Task: estimate the r2SCAN result for NiCoPdS4 [Imma].
Answer: interband ε2 (3 eV) 13 and interband ε2 (5 eV) 3.3

Q: What does r2SCAN give for Ac2Au3Al4Ge [P-4m2]?
A: The interband ε2 (0.5 eV) is 71, the interband ε2 (0.75 eV) is 52, the interband ε2 (1 eV) is 35, the interband ε2 (1.25 eV) is 20, the interband ε2 (1.5 eV) is 16 and the interband ε2 (2 eV) is 15.

Q: What does r2SCAN give for Ag2Sn2Bi [P4/mbm]?
A: The interband ε2 (0.5 eV) is 157, the interband ε2 (0.75 eV) is 121, the interband ε2 (1 eV) is 74, the interband ε2 (1.25 eV) is 58, the interband ε2 (1.5 eV) is 43 and the interband ε2 (2 eV) is 24.

Q: What does r2SCAN give for AgAu7Al2 [I4/mmm]?
A: The interband ε2 (0.5 eV) is 95, the interband ε2 (0.75 eV) is 74, the interband ε2 (1 eV) is 50, the interband ε2 (1.25 eV) is 30, the interband ε2 (1.5 eV) is 16 and the interband ε2 (2 eV) is 6.4.

Task: estimate the r2SCAN result for Mg4Pd3Pt [R-3m].
Answer: interband ε2 (3 eV) 8.2 and interband ε2 (5 eV) 4.2

Q: What does r2SCAN give for BaAu3Sn [I4mm]?
A: The interband ε2 (3 eV) is 6.8 and the interband ε2 (5 eV) is 5.8.

Task: estimate the r2SCAN result for NiPd3As2 [Ibam].
Answer: interband ε2 (0.5 eV) 76, interband ε2 (0.75 eV) 32, interband ε2 (1 eV) 21, interband ε2 (1.25 eV) 23, interband ε2 (1.5 eV) 19 and interband ε2 (2 eV) 14

Q: What does r2SCAN give for Sc6IrAg5 [Immm]?
A: The interband ε2 (3 eV) is 8.6 and the interband ε2 (5 eV) is 7.0.

Task: estimate the r2SCAN result for TbAuGe [P63mc].
Answer: interband ε2 (0.5 eV) 14, interband ε2 (0.75 eV) 12, interband ε2 (1 eV) 11, interband ε2 (1.25 eV) 13, interband ε2 (1.5 eV) 18 and interband ε2 (2 eV) 43

Q: What does r2SCAN+rVV10 give for Y4Sb2PSe [P2/m]?
A: The interband ε2 (0.5 eV) is 1.8, the interband ε2 (0.75 eV) is 0.48, the interband ε2 (1 eV) is 1.7, the interband ε2 (1.25 eV) is 4.6, the interband ε2 (1.5 eV) is 6.1 and the interband ε2 (2 eV) is 8.1.

Q: What does r2SCAN give for La2NiPd3Sb4 [P-4m2]?
A: The interband ε2 (3 eV) is 11 and the interband ε2 (5 eV) is 8.9.

Q: What does r2SCAN give for Ca2Pt2Ga3Sn [Cm]?
A: The interband ε2 (0.5 eV) is 47, the interband ε2 (0.75 eV) is 34, the interband ε2 (1 eV) is 30, the interband ε2 (1.25 eV) is 23, the interband ε2 (1.5 eV) is 19 and the interband ε2 (2 eV) is 16.

Task: estimate the r2SCAN result for CmPt2 [Fd-3m].
Answer: interband ε2 (3 eV) 22 and interband ε2 (5 eV) 7.3

Task: estimate the r2SCAN+rVV10 result for La4IrAsS2 [P2/m].
Answer: interband ε2 (0.5 eV) 26, interband ε2 (0.75 eV) 10, interband ε2 (1 eV) 4.7, interband ε2 (1.25 eV) 3.4, interband ε2 (1.5 eV) 3.9 and interband ε2 (2 eV) 4.8

Task: estimate the r2SCAN result for HfMnAl2 [Cmcm].
Answer: interband ε2 (0.5 eV) 27, interband ε2 (0.75 eV) 25, interband ε2 (1 eV) 28, interband ε2 (1.25 eV) 32, interband ε2 (1.5 eV) 31 and interband ε2 (2 eV) 23

Q: What does r2SCAN give for PaN [Fm-3m]?
A: The interband ε2 (0.5 eV) is 13, the interband ε2 (0.75 eV) is 20, the interband ε2 (1 eV) is 16, the interband ε2 (1.25 eV) is 14, the interband ε2 (1.5 eV) is 14 and the interband ε2 (2 eV) is 13.

Task: estimate the r2SCAN result for YbPuRu2 [R-3m].
Answer: interband ε2 (0.5 eV) 51, interband ε2 (0.75 eV) 39, interband ε2 (1 eV) 39, interband ε2 (1.25 eV) 34, interband ε2 (1.5 eV) 26 and interband ε2 (2 eV) 21

Task: estimate the r2SCAN+rVV10 result for La4Sb2AsP [P2/m].
Answer: interband ε2 (0.5 eV) 8.3, interband ε2 (0.75 eV) 12, interband ε2 (1 eV) 11, interband ε2 (1.25 eV) 10, interband ε2 (1.5 eV) 10 and interband ε2 (2 eV) 7.9

Q: What does r2SCAN give for Hf3MoB4 [Pm]?
A: The interband ε2 (3 eV) is 15 and the interband ε2 (5 eV) is 10.

Task: estimate the r2SCAN result for Mg2PdAu8 [C2/m].
Answer: interband ε2 (3 eV) 8.7 and interband ε2 (5 eV) 4.7

Task: estimate the r2SCAN result for LaAg2Al10 [Fmmm].
Answer: interband ε2 (0.5 eV) 167, interband ε2 (0.75 eV) 105, interband ε2 (1 eV) 81, interband ε2 (1.25 eV) 54, interband ε2 (1.5 eV) 39 and interband ε2 (2 eV) 25

Q: What does r2SCAN give for Ti2Ni2Ir2GaAl [P-4m2]?
A: The interband ε2 (3 eV) is 18 and the interband ε2 (5 eV) is 9.8.

Q: What does r2SCAN give for Y2RuInC [P4/mmm]?
A: The interband ε2 (3 eV) is 12 and the interband ε2 (5 eV) is 6.0.

Q: What does r2SCAN give for RhAu8 [I4/mmm]?
A: The interband ε2 (0.5 eV) is 27, the interband ε2 (0.75 eV) is 34, the interband ε2 (1 eV) is 37, the interband ε2 (1.25 eV) is 38, the interband ε2 (1.5 eV) is 34 and the interband ε2 (2 eV) is 14.

Task: estimate the r2SCAN+rVV10 result for Ca2P [I4/mmm].
Answer: interband ε2 (0.5 eV) 2.6, interband ε2 (0.75 eV) 2.7, interband ε2 (1 eV) 2.7, interband ε2 (1.25 eV) 2.9, interband ε2 (1.5 eV) 4.0 and interband ε2 (2 eV) 4.4

Task: estimate the r2SCAN+rVV10 result for Ba2CuAg3Sb4 [P-4m2].
Answer: interband ε2 (3 eV) 14 and interband ε2 (5 eV) 7.6

Task: estimate the r2SCAN result for La2Zn5Sn [Cmcm].
Answer: interband ε2 (0.5 eV) 68, interband ε2 (0.75 eV) 40, interband ε2 (1 eV) 30, interband ε2 (1.25 eV) 27, interband ε2 (1.5 eV) 27 and interband ε2 (2 eV) 22

Task: estimate the r2SCAN result for Y2Zn2In [Cmmm].
Answer: interband ε2 (3 eV) 12 and interband ε2 (5 eV) 7.2

Q: What does r2SCAN give for Ta2V4W5 [P-1]?
A: The interband ε2 (3 eV) is 19 and the interband ε2 (5 eV) is 19.

Q: What does r2SCAN give for LaRhAs [P-6m2]?
A: The interband ε2 (0.5 eV) is 5.6, the interband ε2 (0.75 eV) is 32, the interband ε2 (1 eV) is 5.6, the interband ε2 (1.25 eV) is 23, the interband ε2 (1.5 eV) is 19 and the interband ε2 (2 eV) is 18.

Task: estimate the r2SCAN result for NiAl3 [P42/n].
Answer: interband ε2 (0.5 eV) 159, interband ε2 (0.75 eV) 99, interband ε2 (1 eV) 69, interband ε2 (1.25 eV) 42, interband ε2 (1.5 eV) 34 and interband ε2 (2 eV) 26

Task: estimate the r2SCAN result for BaNi2P3 [Cmcm].
Answer: interband ε2 (3 eV) 6.0 and interband ε2 (5 eV) 6.5